Simulation summary

the gas-phase reaction MoOCl4 + SiH3OH → Mo(OSiH3)(OH)Cl4 (second reactant: a molecular model of a lone silanol, in its smallest model; surface modeled: silica) was studied in PW6B95-D3(BJ)//ωB97X-D3(BJ) (ωB97X-V for some structures) (remark: not checked against measurements), where its ΔH‡ (298 K, singlet path, vs. separated reactants) equals 91.1 kJ mol⁻¹.
Within DFT-PBEsol, the 180° domain wall on (010) in polar orthorhombic (Pca21) HfO2 (with the tetragonal pattern reversed and the polar layers shifted by half a cell) (remark: not checked against measurements; the cell's two walls differ) is found to have an E_DW of 346.5 mJ/m².
Within r2SCAN+rVV10//rev-vdW-DF2, AlBr2Cl adsorbed on Al-terminated Al3Ti(110) (remark: the same calculation in rev-vdW-DF2 missed its lab check on binding energies) is found to have a harmonic free energy of adsorption at 10 Pa and 200 °C of -0.90 eV, a harmonic free energy of adsorption at 10 Pa and 300 °C of -0.64 eV and a harmonic free energy of adsorption at 10 Pa and 400 °C of -0.38 eV.
An O atom (bonded to 4 Zn at 1.97 to 2.02 Å) in a-In-Zn-O (cation ratio In:Zn = 1:2) (defect-free, melt-quenched sample 1) was studied in DFT-r2SCAN (remark: such values missed their lab check; a learned potential made the glass), where its nuclear quadrupole coupling constant C_Q of ¹⁷O equals 2.63 MHz and its asymmetry parameter η of the electric field gradient tensor equals 0.45.
Within ωB97M-V//PBE0-D3(BJ), the gas-phase reaction Ir(acac)(cod) → Ir(cyclo[CH2CH2CHCHCH2CHCHCH])(acac) + H (acac: acetylacetonate, cod: 1,5-cyclooctadiene) (remark: not checked against measurements) is found to have a Δ_rH(298 K) of 380.5 kJ mol⁻¹.
oxygen-deficient ferroelectric o-phase Hf₀.₂₅Zr₀.₇₅O₂ (Pca2_1), uncompensated, O-site vacancy fraction 1.56% (zero stress, single Zr₂₄Hf₈O₆₃ SQS cell, homogeneous polarization switching with polar and spacer layers interchanged) was studied in DFT (LDA) (remark: the same calculation in r2SCAN+rVV10 missed its lab check; real films switch at far lower fields), where its intrinsic coercive field from max. dE/dP along the path, forward switching equals 12.8 MV/cm and its E_c,int from the path's maximum slope, backward direction equals 11.1 MV/cm.
Within transition-state theory on ωB97M-V//r2SCAN+rVV10, the reaction O-H* + HfCl4 → O-HfCl3* + HCl at a full inhibitor layer of (dimethylamino)trimethylsilane (bound by SiMe3(NMe2) + H* → SiC3H9* + C2H7N; 2.7 per nm²) on amorphous MoO3 with 4.1 OH per nm² (a model of molybdenum's native oxide) (1.46 nm² cell, gas at 10 Pa) (remark: not checked against measurements; a surface atom is drawn up, over an unknown barrier; from a constrained structure, not a true saddle; one patch of a glass that a learned potential made; the products lie above the transition state; with estimated vibrations) is found to have an Arrhenius activation energy E_a with the adsorbed state as initial state, T = 250 °C of 0.62 eV, a log10 k_fwd (k_fwd in s⁻¹, adsorbed reactant) at 250 °C of 7.1 and a log10 of the reactive sticking probability at 250 °C of -1.5.
*SiBr₃CH₃ → *SiBr₃ + *CH₃ on the Si-terminated (111) facet of C54-TiSi₂ was studied in harmonic transition-state theory on r2SCAN+rVV10//rev-vdW-DF2 (remark: the same calculation in rev-vdW-DF2 missed its lab check on barriers), where its log10 k_fwd (s⁻¹) at 200 °C equals -9.6, its log10 k_fwd (s⁻¹) at 300 °C equals -5.5, its log10 k_fwd (s⁻¹) at 400 °C equals -2.7, its common logarithm of the rate constant of the back reaction in s⁻¹ per site, at 300 °C and unit coverages equals -8.1 and its log10 of the reaction probability per incident gas molecule at 300 °C equals -18.7.
The reaction GeH3SiH3(g) → GeH2SiH3* + H* (dissociative adsorption) at two bonded surface atoms (bare Si and bare Si) on Si(110) with all other surface sites terminated by H (cell area 1.25 nm²) was studied in RPBE//r2SCAN+rVV10 (remark: r2SCAN+rVV10 missed its lab check on barriers), where its barrier height ΔE‡ referenced to the adsorbed reactant state equals 0.34 eV, its TS energy relative to isolated reactants equals 0.46 eV, its ΔE‡_rev equals 2.16 eV and its overall energy barrier (largest rise from any state to a subsequent one) equals 0.46 eV.
Within LC-ωPBE-D3(BJ)/SMD//B3LYP-D4, Si–C bond cleavage by HF in the low-k organosilicate cluster model Si(OSiH₃)₃-CH₃ in aqueous solution (reactants plus 3 explicit H2O, etchant conc. 1 M, direct non-adduct route) (remark: this method missed its lab check) is found to have a ΔG of the reactant complex vs. separated reactants (25 °C) of 30.8 kJ mol⁻¹, a Gibbs energy of the transition state relative to the separated reactants (Si-F forms, Si-C breaks and 4 H transfers, 25 °C) of 178.4 kJ/mol and a ΔG of the product complex vs. separated reactants (25 °C) of -62.1 kJ mol⁻¹.
electron-impact ion-pair formation from gas-phase POBr giving PO⁺ and Br⁻ was studied in CCSD(T)//ωB97X-D3(BJ) (remark: not checked against measurements), where its thermodynamic energy threshold E_thr at 0 K equals 8.10 eV.
Within PBEsol ΔSCF on r2SCAN+rVV10 geometries, a surface O atom (bonded to 3 Ti; 0.6 Å below the surface's top heavy atom; one of 6 alike) of bare anatase TiO2(101) is found to have an O 1s binding energy (referenced to the vacuum level, calibrated to one measured line) of 535.99 eV and an O 1s binding energy shift relative to the substrate peak of 0.32 eV.
B on O's site in alpha-Al2O3 (R-3c) (with the pure elements as reservoirs) was studied in DFT-HSE06 (remark: an unsure finite-size correction; not checked against measurements), where its E_f(q = +5, E_F = E_VBM) equals -5.84 eV.
Within r2SCAN+rVV10//rev-vdW-DF2, the decomposition of surface-bound NH₂N to surface-bound NHN and hydrogen adatom on Mo(110) (remark: the same calculation in rev-vdW-DF2 missed its lab check) is found to have a barrier height from the adsorbed reactant to the transition state of 1.14 eV.
Within RPBE, tantalum cluster (n = 4) on a bare WC(0001) substrate with an tungsten-terminated surface (most stable structure located, not reacted with the substrate) (remark: the same calculation in r2SCAN+rVV10 missed its lab check) is found to have a binding energy per atom relative to isolated adatoms (positive = bound) of 0.72 eV, an energy required to detach a single atom from the cluster onto the bare surface as an isolated adatom of 1.02 eV, an E/atom above the bulk metal of 0.92 eV, a binding energy per atom relative to free atoms (positive = bound) of 6.56 eV and an E_2 + E_2 − E_N (adsorbed clusters, N the total number of atoms) of 1.54 eV.
gaseous InCl(NMe2)⁺ (singlet, in loosely held pieces, cation of: chloro(dimethylamido)indium) was studied in ωB97X-D3(BJ), where its In–Cl separation equals 2.527 Å and its In–N separation equals 5.545 Å.
Within scalar-relativistic MP2, a free pair of neutral germanium and palladium atoms (lowest potential curve found, separated-atom asymptote set to zero) (remark: not checked against measurements) is found to have an interatomic potential energy U(r) at r = 0.8 Å of 411.5 eV, an interatomic potential energy U(r) at r = 0.9 Å of 258.4 eV, an interatomic potential energy U(r) at r = 1 Å of 162.9 eV, an interatomic potential energy U(r) at r = 1.1 Å of 100.2 eV, an interatomic potential energy U(r) at r = 1.2 Å of 60.83 eV and an interatomic potential energy U(r) at r = 1.3 Å of 36.17 eV.
Within PBE0-D3(BJ)//ωB97X-D3(BJ), the gas-phase dissociative ionization e⁻ + AlMeF2 → AlF2⁺ + CH3 + 2 e⁻ (remark: not checked against measurements) is found to have a thermodynamic energy threshold E_thr at 0 K of 12.29 eV.
Within HSE06 on r2SCAN+rVV10 geometries, Mg-doped m-Hf₀.₅Zr₀.₅O₂ (P21/c), 6.25 cat% Mg, with 3.12% compensating O vacancies (in-plane cell vectors of the polar phase's (001) plane scaled by +2% biaxial strain, own orientation of lowest energy, one special quasi-random Hf₁₅Zr₁₅Mg₂O₆₂ cell) (remark: not checked against measurements) is found to have a theoretical E_g (counting any defect levels) of 5.25 eV.
A Ga atom (neighbours O at 1.83, 1.88 and 1.89 Å; nearest metal Zn at 2.84 Å; 1.58 Å from the defect) with the most spin in its sphere at an O vacancy (charge +1; the missing O was bonded to 1 In and 2 Ga; nearest metals Ga at 1.6 Å, Ga at 2.0 Å, In at 2.5 Å, Zn at 3.4 Å and Zn at 3.5 Å) in amorphous In-Ga-Zn oxide (In:Ga:Zn = 2:1:2) was studied in DFT-r2SCAN (remark: not checked against measurements; a learned potential made the glass; the structure isn't a minimum in HSE06; it may ionize in a larger cell; this method's Ga and In couplings were 30 to 70% too small in two measured radicals; the isotropic part lacks core polarization; this form is never the stable one in HSE06), where its isotropic ⁶⁹Ga hyperfine interaction A_iso equals 2706 MHz, its gallium-69 principal hyperfine value of least magnitude equals 2627 MHz, its intermediate-magnitude principal value of the ⁶⁹Ga hyperfine tensor equals 2628 MHz and its ⁶⁹Ga hyperfine principal value (largest in magnitude) equals 2863 MHz.
gaseous RhMeCl2⁻ (doublet, anion of: dichloro(methyl)rhodium) was studied in ωB97X-D3(BJ), where its Rh–C separation equals 1.991 Å, its Rh–Cl distance (center to ligand) equals 2.307 Å, its smallest angle between Rh–C and Rh–Cl bonds at the same Rh atom equals 93 deg, its widest C–Rh–Cl angle equals 94 deg and its θ_Cl-Rh-Cl equals 172 deg.
A free-standing 1.13 nm thick (110) film of molybdenum disilicide (I4/mmm, no. 139) (5 atomic layers thick, top surface covered by an ordered hydrogen overlayer at 5.6 atoms nm⁻², T = 300 K, current ∥ [1-1-1]) was studied in PBEsol on rescaled r2SCAN geometries (remark: not checked against measurements), where its ballistic electrical conductance per unit width with a rigid -0.2 eV shift of the Fermi level equals 6.99 G₀/nm, its ballistic electrical conductance per unit width with a rigid -0.1 eV shift of the Fermi level equals 5.43 G₀/nm, its ballistic electrical conductance per unit width with a rigid +0.1 eV shift of the Fermi level equals 5.27 G₀/nm and its ballistic electrical conductance per unit width with a rigid +0.2 eV shift of the Fermi level equals 5.48 G₀/nm.
Within DFT-r2SCAN, a Zr atom (bonded to 6 O at 1.99 to 2.43 Å and 1 Pt at 3.26 Å; 2.9 Å into the amorphous ZrO2 from the electrode's outer plane) in a stack of amorphous ZrO2 between Pt(111) electrodes (remark: one small model of the interface) is found to have a ground-state net Bader charge on the zirconium atom of 2.60 e and a change in the atom's electron count on creating its core hole, for bands within about 1 eV of the Fermi level of 0.20.
gaseous LaCl3(C2H4)⁺ (doublet, cation of: trichloro(ethylene)lanthanum) was studied in ωB97X-D3(BJ), where its most positive spin population of an individual chlorine atom from Hirshfeld analysis equals 0.26 and its Hirshfeld spin population on the ethylene ligand equals 0.72.
indium-doped wurtzite AlN (33.3% of cation sites) ((0001) film, biaxial strain ε = -1%, one quasi-random cation arrangement in an Al₃₂In₁₆N₄₈ cell) was studied in r2SCAN+rVV10 (remark: this method missed its lab check), where its basal-plane high-frequency permittivity ε_∞,11, 3 ∥ c equals 4.97 and its ion-clamped dielectric constant parallel to c equals 5.23.
An O atom (bonded to 2 In and 1 Ga; 3.43 Å from the defect) at interstitial H (charge +1; as a hydroxyl; nearest metals Ga at 2.6 Å, In at 2.6 Å, Ga at 2.7 Å, In at 2.8 Å and In at 3.0 Å) in amorphous In-Ga-Zn oxide (In:Ga:Zn = 2:3:1) was studied in DFT-r2SCAN (remark: not checked against measurements; a learned potential made the glass; without the cell's charged background, about 0.2 eV higher per unit of positive charge; with the core hole its sign may differ), where its initial-state O 1s core-level binding energy shift relative to the O average in the defect-free film equals -0.27 eV and its initial-state O 1s core-level shift (CLS) from the same atom's binding energy in the pristine structure equals 0.38 eV.
Within ωB97M-V//ωB97X-D3(BJ), gaseous SnCl3(OtBu) (name: (tert-butoxo)trichlorotin) (remark: the ion is at best metastable) is found to have an energy of the optimised cation relative to the vertically ionised molecule of -0.79 eV.
Within DFT-HSE06, a vacancy–vacancy defect pair (V(C)–V(Si)) in β-silicon carbide (ground-state configuration in each charge state) (remark: not checked against measurements) is found to have a formation energy change ΔE_form at the VBM for defect charge +1 and a -1.5% hydrostatic change in cell volume of -3 meV, a formation energy change ΔE_form at the VBM for defect charge +1 and a +1.5% hydrostatic change in cell volume of -19 meV, a change in defect formation energy at -2% biaxial strain in the (001) plane, most favorable orientation, charge state +1, Fermi level at the VBM of -37 meV, a change in defect formation energy at +2% biaxial strain in the (001) plane, most favorable orientation, charge state +1, Fermi level at the VBM of 19 meV, a change in defect formation energy at -1% strain under uniaxial stress along [110] for charge state +1, most favorable orientation, Fermi level at the VBM of 9 meV and a change in defect formation energy at +1% strain under uniaxial stress along [110] for charge state +1, most favorable orientation, Fermi level at the VBM of -4 meV.
a free pair of neutral selenium and iridium atoms (unrestricted formalism, lowest electronic state obtained) was studied in scalar-relativistic MP2 (remark: unlike r2SCAN's), where its net number of unpaired electrons at 2 Å equals 1.
Within ωB97X-D3(BJ), gaseous SiCl3(NEt2)⁻ (doublet, anion of: trichloro(diethylamino)silane) is found to have a widest Cl–Si–N angle of 105 deg.
gaseous InMe2(SiCl3) (name: dimethyl(trichlorosilyl)indium) was studied in ωB97X-D3(BJ), where its vibrational zero-point energy equals 2.099 eV.
Within ωB97M-V//ωB97X-D3(BJ), the gas-phase electron-impact dissociative ionization Si(CF₃)₄ + e⁻ → Si(CF₃)₃⁺ (rearranged) + CF₃ + 2e⁻ (remark: not checked against measurements) is found to have a thermodynamic energy threshold E_thr at 0 K of 9.88 eV.